Simulation summary

C6H6O7 [P2_12_12_1, #19] by r2SCAN+rVV10 -> electron band mass 8.10 m_0
VThO4Cl [C2/m, #12] by DFT (r2SCAN) -> electron band mass 3.30 m_0
SmNa2SbS4 [P2/m, #10] by DFT (r2SCAN) -> electron band mass 0.40 m_0
Cs2PoF6 [P-3m1, #164] by DFT (r2SCAN) -> electron band mass 2.40 m_0